Simulation summary

- Ga1 In1 O4 Zn1 (space group P2/m), vacancy–Al complex (V_O–Al_Zn), cation-ordered structure, O site coordinated by 2 Ga + 2 Zn, average distance 2.03 Å, total magnetic moment 1 μB for q = +2 and 0 μB for q = +1, metastable configuration for q = +2: DD-r2SCAN (remark: one charge is never the lowest (negative U); the pair isn't bound at some charges) trap level Et − Ev (+2/+1) 2.26 eV, trap depth Ec − Et (+2/+1) 1.82 eV
- 3C-SiC, substitutional Cu on the C site: DFT-HSE06 (remark: less sure for a partly filled d or f shell; a charge may not be stable; this method missed its lab check) trap level Et − Ev (+3/+2) 1.19 eV, trap depth Ec − Et (+3/+2) 1.04 eV
- ceria (CeO₂), Al at an interstitial site: DFT-HSE06 (remark: r2SCAN misplaces the host's 4f levels; a lower state may be missing; may be too deep; the host's gap may be too narrow; a less sure level; this method missed its lab check) trap level Et − Ev (+3/+2) 2.94 eV, trap depth Ec − Et (+3/+2) 0.69 eV
- Al7 B1 N8 (space group Cm), substitutional Ti on the Al site, atomically ordered alloy, substitution at the 4b Wyckoff site, 4 neighbouring N atoms, average site–N distance 1.90 Å: DFT-HSE06 (remark: less sure for a partly filled d or f shell; the carriers may be the host's own; a charge may not be stable; the host's gap may be too narrow; this method missed its lab check) trap level Et − Ev (-1/-2) 4.65 eV, trap depth Ec − Et (-1/-2) 0.40 eV